First-principles data

| crystal | case | theory | remark | (+1/0) charge transition level above the VBM of monoclinic HfO₂ [eV] | (0/-1) charge transition level above the VBM of monoclinic HfO₂ [eV] |
|---|---|---|---|---|---|
| (V_O + F) near the interface of amorphous SiO₂ with overlying monoclinic HfO₂(001) | 0.7 Å into the monoclinic HfO2 from interface 1 | TASK | one site in one model; a metastable level in HSE06; its rebonding leaves an atom further out short of a bond; the same calculation in HSE06 missed its lab check | 4.56 | 4.54 |